Simulation summary

Task: estimate the r2SCAN meta-GGA result for S_{N} (site 3 of 6) in trigonal N6 Nb3 Ti1 Zr2 (P3m1) (1 in 24).
Answer: length of lattice vector a 3.046 Å, lattice parameter c 16.63 Å, mean distance between the dopant and its 6 nearest neighbours 2.390 Å and relative change in mean atomic volume 2.043 %